{"formula": "MgS", "sg": "P63mc", "case": "+3% biaxial strain in the (0001) plane", "xc": "r2SCAN+D4", "hole mass (harmonic mean over directions) [m_e]": 0.713}